We ran r2SCAN meta-GGA on a zinc interstitial (Zn_{i}) in cubic boron nitride and found that its minimum Zn–N interatomic distance in charge state +2 is 1.74 Å.